compound & symmetry & case & expt. & theory & remark & result \\
\hline
Ga2NP & Cm & +1% [001] uniaxial strain & - & PBE+D3(BJ) & - & cell volume per atom 15.8 Å^3/atom \\
CoBi2O6 & P1 & - & - & r2SCAN meta-GGA & - & net magnetization 0.17 μ_B/atom \\
TlGaAl2Sb4 & P-4m2 & - & - & DFT (PBE) & - & cell volume per atom 32.1 Å^3/atom \\
skutterudite NaCo4Sb12 & - & - & - & r2SCAN+rVV10 & - & DOS near E_F (about ±0.4 eV) 0.364 states/eV per atom \\
La2CoCuSb4 & P-4m2 & - & - & DFT (PBEsol) & - & DOS near E_F (about ±0.2 eV) 0.692 states/eV per atom; spin polarization P close to the Fermi level -30.69 %; largest atomic spin magnetic moment 0.684 μB \\
CdZn4S5 & R3m & +2.25% uniaxial strain along [0001] & - & DFT (PBEsol) & - & average transverse strain -0.600 % \\
Pt8Ge3Si5 & Pm & - & - & DFT (PBEsol) & - & minimum distance from Ge to its nearest neighbors 2.486 Å; maximum first-shell bond length around germanium 2.938 Å \\
CuSnO2 & P4mm & +3% [001] uniaxial strain & - & PBE+D3(BJ) & - & cell volume per atom 15.5 Å^3/atom \\
Cd4S2SeTe & Pm & at a pressure of 2 GPa & - & HSE06@PBE & - & calculated band gap 1.12 eV \\
AlInGa2S6 & R3 & +2.4% isotropic strain within the (0001) plane & - & DFT (PBEsol) & - & hole effective mass m_h* harmonically averaged over directions 0.654 m0; elastic strain energy 12.01 meV/atom; mean biaxial stress (tension positive) 4.251 GPa \\
AlGaN2 & P3m1 & -2% biaxial strain in the (11-20) plane & - & HSE06@PBE & - & calculated direct gap E_g,dir 4.404 eV \\
Y3Sc4GaN8 & Pmmm & - & - & PET-OMat-S (machine-learned potential) & - & cell volume per atom 12.6 Å^3/atom \\
Ta3Ni8Al & R3m & - & - & PET-OMat-S (machine-learned potential) & without LO-TO splitting & ω_max(Γ) 407 cm^-1 \\
Ti2MoAlC2 & P63mc & at 7.5 GPa & - & RPBE & - & cell volume per atom 12.2 Å^3/atom \\
HgMnTe2 & Cm & - & - & DFT (PBEsol) & - & crystal density 6.681 g cm⁻³; average distance from each atom to its closest neighbor 2.701 Å; lattice constant a 7.710 Å; b-axis length 4.531 Å; length of lattice vector c 7.706 Å; conventional unit-cell parameter β 109.4 degrees \\
CuPt-ordered Ga2AsSb & R3m & Pm atomic arrangement with 50% mixed pairs & GaAs0.5Sb0.5 (alloy, F-43m): band gap = 0.81 eV & revPBE+D3(BJ) & - & calculated band gap 0.00 eV \\